Q: What does r²SCAN give for a (100) slab of AgCuSe2 (#12)?
A: The workfunction is 5.42 eV.

Task: estimate the r²SCAN result for the (110) surface of ScFe2SiC (Cmcm).
Answer: workfunction 3.23 eV

Q: What does r²SCAN give for the (201) surface of Sc2AgSi2 (P4/mbm)?
A: The workfunction is 4.11 eV.

Task: estimate the r²SCAN result for a (20-21) slab of Zr4GaN2 (#194).
Answer: workfunction 3.51 eV